DFT results

[PBE0-D3(BJ)/SMD//B3LYP-D4 with 12 explicit outer waters] formation of [Sc(H3SiO4)(H2O)5]²⁺ and 2 H2O from [Sc(H2O)7]³⁺ and H3SiO4⁻ in aqueous solution, ligand, in any protonation state: silicate (remark: the same calculation in ωB97M-V/SMD missed its lab check; the method's mean absolute error on like measurements is 2.2 log units): log10 of the binding constant at 25 °C = 9.2
[r2SCAN+rVV10] TiO2 crystallized in the anatase phase, (001) film at +3% biaxial strain, space group P41212, the ideal anatase cell's axes a ≤ b (remark: not checked against measurements): lattice constant a = 3.888 Å, lattice constant b = 3.888 Å, lattice constant c = 9.161 Å, volume per formula unit = 34.62 Å³
[r2SCAN-D4//ωB97X-D3(BJ)] gas-phase dissociation TaCl5(PMe3) → TaCl4(PMe3) + Cl (remark: not checked against measurements): bond dissociation energy at 0 K = 3.85 eV
[optB88-vdW//r2SCAN+rVV10] clean W(110) surface, reaction Hf(NMe2)4 → C8H23HfN4* + H* (by C-H scission; Hf(NMe2)4 = tetrakis(dimethylamido)hafnium) at a full inhibitor layer of thiophene (bound by thiophene → C4H4S*; 2.7 per nm²), less one molecule per cell,, 1.48 nm² cell (remark: not checked against measurements): transition-state energy (relative to the separated reactants) = -0.44 eV, activation barrier (from the adsorbed state) = 0.73 eV, shift of the transition-state energy by the inhibitor (inhibited less uninhibited surface, each at its best site) = 2.48 eV, reaction energy (from the separated reactants to the adsorbed products) = -1.38 eV
[ωB97X-D3(BJ)] gaseous Co(CO)3(NO)⁺, doublet, cation of: tricarbonyl(nitrosyl)cobalt: highest Hirshfeld spin population on one carbonyl ligand = 0.03, Hirshfeld spin population on the nitrosyl ligand = -0.76
[rev-vdW-DF2] SiHCH3* dissociation into CH3* and SiH* on Ni(111) (remark: not checked against measurements): reaction energy (each species adsorbed separately) = 0.43 eV
[scalar-relativistic r2SCAN] free pair of neutral chlorine and molybdenum atoms, lowest electronic state found: energy of the next electron configuration found above the lowest (0.6 Å apart) = 0.76 eV, energy of the next electron configuration found above the lowest (0.7 Å apart) = 0.12 eV, energy of the next electron configuration found above the lowest (0.8 Å apart) = 0.62 eV, energy of the next electron configuration found above the lowest (0.9 Å apart) = 0.32 eV, energy of the next electron configuration found above the lowest (1 Å apart) = 0.93 eV, energy of the next electron configuration found above the lowest (1.1 Å apart) = 0.06 eV
[HSEsol] baddeleyite (ZrO2), F_O-N_O associate, in its lowest form at each charge (remark: the pair may not be bound; its two charges lie on unlike sites or axes; not checked against measurements): transition level above valence band (+3/0) = 1.64 eV, pressure coefficient of the transition level's height above the valence band (+3/0) = 2 meV/GPa, pressure coefficient of the transition level's depth below the conduction band (+3/0) = 5 meV/GPa
[RPBE on r2SCAN+rVV10 geometries] a shorted capacitor of polar (Pca21) Hf0.5Zr0.5O2 (001) between W(110) electrodes, 8 cation planes thick, ordered alloy, bcc W strained to fit the film, abrupt single-domain model, polarization counted from cubic fluorite, with 1/2 O removed and 1/2 F added for each outermost cation at its top interface, polarized away from the top interface (remark: not checked against measurements): shift of the top interface's electron barrier from the stoichiometric interface's = -0.23 eV
[B3LYP-D4/C-PCM with no outer waters] aqueous [Ru(C3H4N2)(H2O)5]³⁺, octahedral, doublet, ligand bound by 1 ring N, protonated at ring N; ligand, in any protonation state: pyrazole: highest harmonic wavenumber = 3787 cm-1
[rev-vdW-DF2] the reaction Al(CH3CH(CH2)CH3)3* → Al(CH3CH(CH2)CH3)2* + CH3CH(CH2)CH3* on Al/Ir-terminated IrAl(110) (remark: this method missed its lab check; no saddle, as the path falls straight to the products; the top lies below the separated reactants or products): energy of the proposed path's top above the adsorbed reactant = -0.06 eV, energy of the proposed path's top relative to the gas-phase reactant = -1.85 eV
[r2SCAN-D4//ωB97X-D3(BJ)] the gas-phase ion-pair formation e⁻ + IrO2F2 → IrOF2⁺ + O⁻ + e⁻ (remark: not checked against measurements): thermochemical threshold energy at 0 K = 12.55 eV
[ωB97M-V//r2SCAN+rVV10] tricarbonyl(1,3-cyclohexadiene)ruthenium adsorbed on Si(100)-(2×1), with one H on each dimer atom, coverage 0.85 per nm², intact (remark: not checked against measurements): adsorption energy (negative if bound) = -0.58 eV
[PBEsol on HSE06 geometries] sinoite (Si2N2O), Vac_N-Vac_Si associate, charge 0, spin 1/2, about C1 symmetry, nucleus: O with 2 Si at 1.63 Å, 2.62 Å from the atom with the most spin: isotropic ¹⁷O hyperfine coupling a = -2.95 MHz, axial ¹⁷O hyperfine coupling b (A∥ = a + 2b) = -10.3 MHz, quadrupole coupling eQVzz/h of ¹⁷O = -4.78 MHz, net spin on the atom (in its Voronoi cell) = 0.060 electrons
[rev-vdW-DF2//r2SCAN+rVV10] half-monolayer (2×1)-O structure on Mo(110), with O in threefold-coordinated hollows, after adsorbing F at an areal density of 14.3 × 10¹⁴ cm⁻², reaction F(g) → F(surface), 1.12 nm² cell (remark: r2SCAN+rVV10 missed its lab check; a rebuilt layer, which a real surface needn't reach): mean reaction energy (from zero up to this coverage) = -4.52 eV
[RPBE] diffusion of the pair of substitutional S and a vacancy on Al sites in bulk L12 Al3Sc (remark: not checked against measurements): migration barrier = 1.23 eV